With LAK, we obtain for AlZn2SrSi (I4mm) (remark: doubtful: it includes the strain energy of another functional's geometry) a formation energy of -0.28 eV per atom.